First-principles data

1. SnZn₄O₅ (R3m): PBE atomic volume 13.5 Å3/atom
2. SnPbSSe, ultrathin sheet: AM05 (remark: doubtful: the k-points may have missed a band edge, or a crossing of bands) calculated minimum direct energy gap 0.948 eV